Calculated properties

LDA gives ScNbSi2 in Pmc21 (-0.5% biaxial strain in the (001) plane) a computed band gap of 0.00 eV.
PBEsol gives PbZrBa2O6 in P4/mmm, No. 123 a computed band gap of 0.18 eV.
HSE06@PBE gives ordered In0.5Al0.25Ga0.25P0.75As0.25 in Pmm2, No. 25 (under 1 GPa) a computed band gap of 1.64 eV.
GW (G0W0 from PBE) predicts that Au3RbSe2 in P-3m1, No. 164 (under uniaxial strain of -0.75% in the [0001] direction) has a computed band gap of 2.38 eV.